AlN, germanium substituting for aluminum; HSE06 (remark: this method missed its lab check); highest thermodynamically stable charge state: 1 e; minimum stable charge state: -1 e
gas-phase ion-pair dissociation e⁻ + AsBr₂ → AsBr⁺ + Br⁻ + e⁻; CCSD(T)//ωB97X-D3(BJ) (remark: not checked against measurements); minimum energy thermochemically required for the reaction at 0 K: 7.97 eV